Calculated properties

| compound | symmetry | method | remark | E_surf [J m-2] |
|---|---|---|---|---|
| KZnInSbAs (101) | Pnma | r2SCAN+rVV10 | may be polar | 0.60 |
| Li2Sn2S3 (111) | C2/m | r2SCAN+rVV10 | - | 0.34 |